First-principles data

## FePd5Cu6 (Immm), (001) surface, 5.7 Å film
PBEsol+DMFT results
calculated energy gap: 0.00 eV

## WCr4Ga (F-43m), Pb substituting for Ga, 1 in 4
DFT-LDA results
remark: doubtful: it includes the strain energy of another functional's geometry
substitution energy: 2.24 eV

## SrNiCuSi (P-6m2), (11-20) surface, 8.1 Å film
HSE results
calculated energy gap: 0.00 eV

## RuMn<sub>3</sub>S<sub>6</sub> (R-3)
PBEsol+DMFT results
remark: not the ground state
largest lasting magnetic moment of any d shell in the paramagnetic regime: 3.824 μ_B
instantaneous d-shell moment (maximum over sites): 3.970 μ_B

## ordered Zr<sub>0.25</sub>Ti<sub>0.75</sub>N (Pmmm), Bi on the Ti site (site 1 of 2), 1 in every 12 substituted
r²SCAN results
substitution energy: 8.24 eV

## SnPtS<sub>2</sub>Te<sub>2</sub> (Imm2)
HSE results
remark: doubtful
calculated energy gap: 0.24 eV

## Rb2KAs (Cmcm)
HSE results
atomic volume: 41.1 Å³/atom

## D019 MoIr<sub>3</sub>, Mn on the Mo site, 1 in every 6 substituted
TASK results
N(E) within ~0.4 eV of E<sub>F</sub>: 0.501 states/eV per atom
degree of spin polarisation around E<sub>F</sub>: 11.67 %
total magnetization of the cell: 4.561 μ_B
largest local spin magnetic moment μ<sub>spin</sub>: 4.043 μ_B